Simulation summary

- NiBiTe [Pmn21]: DFT-HSE06 density of states within about 0.2 eV of the Fermi energy 0.487 states/eV per atom
- Sc6PAs5 [C2/m], (010) surface, 17.1 Å film: DFT-PBEsol density of states within about 0.2 eV of the Fermi energy 0.195 states/eV per atom
- Rh2In5 [C2/m], (100) surface, 13.2 Å film: DFT (LDA) density of states within about 0.2 eV of the Fermi energy 0.452 states/eV per atom
- tantalum tungsten molybdenum silicide TaWMoSi6 [I4mm, #107], (110) surface, t_film = 6.8 Å: r2SCAN+SOC density of states within about 0.2 eV of the Fermi energy 0.588 states/eV per atom
- TaMn intermetallic [Pm-3m, #221], (110) surface, t_film = 6.4 Å: r2SCAN+rVV10 density of states within about 0.2 eV of the Fermi energy 0.740 states/eV per atom, spin polarisation near the Fermi level -37.74 %, largest local spin magnetic moment μ_spin 2.709 μB
- Ti2NiAl intermetallic [I4/mmm, #139], (100) surface, t_film = 4.1 Å: DFT (LDA) density of states within about 0.2 eV of the Fermi energy 1.080 states/eV per atom
- Pd2Zn3Al2 intermetallic [C2/m, #12], (001) surface, t_film = 12.6 Å: DFT-HSE06 density of states within about 0.2 eV of the Fermi energy 0.247 states/eV per atom
- CN3Ti2V2(11-20) slab [R-3m, #166], t_film = 4.4 Å: DFT-r2SCAN density of states within about 0.2 eV of the Fermi energy 0.584 states/eV per atom
- Nb4W3 intermetallic [Cm, #8], (010) surface, t_film = 8.0 Å: DFT-HSE06 density of states within about 0.2 eV of the Fermi energy 0.685 states/eV per atom
- YHfNi intermetallic [P4/nmm, #129]: r2SCAN+rVV10 density of states within about 0.2 eV of the Fermi energy 0.939 states/eV per atom
- Ca2LaZn2Ga2 intermetallic [R-3m, #166], (11-20) surface, t_film = 8.8 Å: DFT-PBEsol density of states within about 0.2 eV of the Fermi energy 0.781 states/eV per atom
- Sr4Mg3 intermetallic [I4/mmm, #139]: DFT-PBEsol density of states within about 0.2 eV of the Fermi energy 0.868 states/eV per atom
- Ru4Rh5 intermetallic [I4/mmm, #139]: DFT (LDA) density of states within about 0.2 eV of the Fermi energy 0.952 states/eV per atom
- iridium telluride IrTe5 [C2/m, #12], (010) surface, t_film = 8.1 Å: DFT-PBEsol density of states within about 0.2 eV of the Fermi energy 0.621 states/eV per atom
- platinum palladium germanide Pt2PdGe4 [R-3m, #166]: r2SCAN+SOC density of states within about 0.2 eV of the Fermi energy 0.331 states/eV per atom
- LaAgGa2Al intermetallic [I-4m2, #119], (100) surface, t_film = 8.5 Å: SG4 density of states within about 0.2 eV of the Fermi energy 0.518 states/eV per atom